Calculated properties

formula, case, method, remark, result
clean β-Ga2O3(010) surface, "etch step CH2F2(g) → CH2F (on 1 O) + F (on 2 Ga), with the surface's O-Ga formed (CH2F2 breaking its C-F bond), 1.37 nm² slab model", rev-vdW-DF2//r²SCAN+rVV10, "not checked against measurements; the surface is metastable, as it has a lower form", ΔE‡ relative to the adsorbed reactants 1.07 eV; ΔE_TS vs. isolated reactants 0.45 eV; reverse activation barrier 2.57 eV
a shorted capacitor of polar (Pca21) ZrO2 (001) between Ru(0001) electrodes, "8 cation planes thick, hcp Ru strained to fit the film, abrupt single-domain model, polarization counted from cubic fluorite, polarized from bottom to top, with one O moved from the film's outermost layer into the electrode at the top interface, one per 80 Å², neutral cell", PBEsol with a finer k-mesh on r²SCAN+rVV10 geometries, the same calculation in r2SCAN+rVV10 missed its lab check; the electrode is strained by up to 5.5%; includes a slide or shear of the stack, O transfer energy from the film into the electrode 3.98 eV
amorphous Al2O3 with an areal OH density of 7.2 groups/nm², "reaction O-H* + Si2Cl6 → O-Si(SiCl3)Cl2* + HCl (first ligand exchange; SiCl3 = trichlorosilyl), lateral cell area of 1.11 nm²", transition-state theory on HSE06-D3(BJ)//r²SCAN+rVV10, r2SCAN+rVV10 missed its lab check on barriers; a higher saddle may lie on the way; one patch of a glass that a learned potential made; other bonds change too, "log₁₀ of the first-order rate constant for reaction from the adsorbed state, in s⁻¹, at 100 °C 11.0; log₁₀ of the first-order rate constant for reaction from the adsorbed state, in s⁻¹, at 200 °C 11.3; log₁₀ of the first-order rate constant for reaction from the adsorbed state, in s⁻¹, at 300 °C 11.6; log₁₀ of the first-order rate constant for reaction from the adsorbed state, in s⁻¹, at 400 °C 11.7"
4H-SiC, "Cd atom occupying a Si lattice site, 4H polytype, charge +1, spin 3/2, on the hexagonal site of Si, about C3v symmetry, nucleus: C with 4 Si at 1.88 to 1.89 Å, 2.88 Å from the atom with the most spin, mean of 3 alike, the higher in isotropic coupling's size of 2 such", PBEsol on HSE06 geometries, -, "¹³C Fermi contact term a 2.58 MHz; dipolar part of the ¹³C hyperfine interaction, (A∥ − A_iso)/2 1.62 MHz; Voronoi atomic spin population ρ 0.046 electrons"